compound & space group & system & measured & method & computed lowest direct band-gap energy E_dir [eV] \\
\hline
Sr2TiZrO6 & P4/mmm, No. 123 & - & - & HSE03 & 3.676 \\
ZnTiWO6 & Cm, No. 8 & - & - & GGA-PBE & 2.683 \\
AlInN2 & P-4m2 & - & Al0.5In0.5N (alloy, wurtzite, P63mc): optical gap = 2.56 eV (film, sputtered on sapphire, degenerate n-type 10^20-10^21 cm-3, Burstein-Moss shifted) & GW (G0W0 from PBE) & 1.868 \\
MgY2S4 & P-6m2 & - & - & HSE & 2.837 \\
Pb3SSe2 & Immm, No. 71 & - & - & rev-vdW-DF2 & 0.386 \\
Cd3HgTe4 & P-43m, No. 215 & +1% (001) biaxial strain & Cd0.75Hg0.25Te (alloy, F-43m): optical gap = 1.15 eV (film, electrodeposited as x = 0.72, annealed at 300 C with Hg loss, optical absorption) & GGA-PBE & 0.355 \\
tetragonal BaTiO3 & - & - & smallest direct gap = 3.05 eV (298 K, optical absorption) & PW91 & 2.263 \\
PbF2 & P212121 & on the lattice of SnF2 & unstrained PbF2 (CaF2 type, Fm-3m): band gap = 5.0 eV (approximate) & HSE06@PBE & 5.586 \\
phenacite-type Ge3N4 & - & P63 starting geometry & - & r²SCAN & 2.601 \\
Li2Se & Fm-3m, No. 225 & 4 GPa & - & HSE & 4.928 \\
CsRbCl2 & P-3m1, No. 164 & - & - & B3PW91 & 6.792 \\
CsBaI3 & Pnma, No. 62 & - & - & AM05 & 3.821 \\